Computed values

monoclinic FeCo<sub>2</sub>Pt<sub>5</sub>Ni<sub>2</sub> (110) [P2/m, no. 10], 4.6 Å film by DFT-PBEsol => surface energy 2.36 J/m2
tetragonal Mo<sub>6</sub>PtNi [P4/mmm, no. 123], Nb<sub>Mo</sub> center (next to 8 Mo and 4 Ni), 1 in 24 by MACE-MPA-0 (machine-learned potential) => substitution energy -0.13 eV